PBE+D3(BJ) gives a vanadium-for-tungsten substitution (next to 3 S and 3 Se) in W2Nb2S5Se3 (P3m1) (12.5% V doping) a cell length a of 3.271 Å, a cell length c of 24.52 Å, an average of the 6 shortest interatomic distances from the doping site of 2.431 Å and an atomic volume change ΔΩ/Ω0 of -0.084 %.
DFT-PBEsol gives O_N (site 7 of 8) in ordered Ge0.5Si2.5N4 (Pm) (1 in every 16 substituted) a cell length a of 7.694 Å, a length of lattice vector b of 2.947 Å, a cell length c of 7.737 Å, an average of the 3 shortest interatomic distances from the doping site of 1.821 Å and an atomic volume change ΔΩ/Ω0 of 1.136 %.
DFT-PBEsol predicts that Al2Hf4CN (P-3m1) has a cell length a of 3.204 Å and a cell length c of 14.22 Å.
DFT-PBEsol gives TaKS3 (R3m) a cell length a of 6.818 Å, a cell length c of 8.436 Å, a ρ of 4.639 g/cm³, a mean NN distance of 2.508 Å and an average bond length from Ta to its 3 closest atoms of 2.292 Å.